Calculated properties

Ba2CuO3 in Immm
functional: r²SCAN+U
calculated minimum direct band gap: 1.54 eV

WO3 in Cc
functional: r²SCAN+U
calculated minimum direct band gap: 3.72 eV
measured: WO3 (P21/c): smallest direct gap = 3.5 eV (direct optical gap, photoelectrochemical)

SrCa2O3 in P-3m1
functional: HSE06
calculated minimum direct band gap: 5.31 eV
calculated energy gap including spin-orbit interaction: 4.99 eV

RbNaLi6Si8O20 in C2/m
functional: HSE06
calculated minimum direct band gap: 6.17 eV

TlDyS2 in R-3m
functional: HSE06
remark: 4f levels left out
calculated minimum direct band gap: 3.19 eV
calculated energy gap including spin-orbit interaction: 1.95 eV

ZnMoTeO6 in P21212
functional: HSE06
calculated minimum direct band gap: 4.51 eV
calculated energy gap including spin-orbit interaction: 4.32 eV
ρ: 5.19 g/cm³
decomposition energy (negative if stable): 19 meV per atom
measured: density = 5.412 g/cm³ (orthorhombic, from X-ray cell)

BiO2 in C2/c
functional: HSE06
calculated minimum direct band gap: 1.81 eV
measured: BiO2 (monoclinic, C2/c): optical gap = 2.0 eV (powder, UV-Vis diffuse reflectance)

In2Ga4O9 in P-3c1
functional: HSE06
calculated minimum direct band gap: 3.75 eV
calculated energy gap including spin-orbit interaction: 3.68 eV

SnGeO4 in P21/c
functional: HSE06
calculated minimum direct band gap: 3.05 eV
calculated energy gap including spin-orbit interaction: 3.05 eV

K2Ra2BaO4 in R-3m
functional: HSE06
calculated minimum direct band gap: 3.68 eV
calculated energy gap including spin-orbit interaction: 3.27 eV

Mg3Sc6Hf2Te16 in C2/m
functional: HSE06
calculated minimum direct band gap: 0.99 eV
calculated energy gap including spin-orbit interaction: 0.66 eV

K7AsS2 in Imma
functional: HSE06+D3
calculated minimum direct band gap: 1.01 eV
calculated energy gap including spin-orbit interaction: 0.98 eV
ρ: 2.12 g/cm³
decomposition energy (negative if stable): 78 meV per atom

Se2S7 in P3121
functional: HSE06
calculated minimum direct band gap: 2.85 eV

GaAlN2 in Pmc21
functional: HSE06
calculated minimum direct band gap: 4.38 eV

Cs4TaAsS3 in P21
functional: HSE06+D3
calculated minimum direct band gap: 2.81 eV
calculated energy gap including spin-orbit interaction: 2.76 eV
ρ: 4.58 g/cm³
decomposition energy (negative if stable): 56 meV per atom

CsVN2 in Fd-3m
functional: HSE06
calculated minimum direct band gap: 1.28 eV
calculated energy gap including spin-orbit interaction: 1.26 eV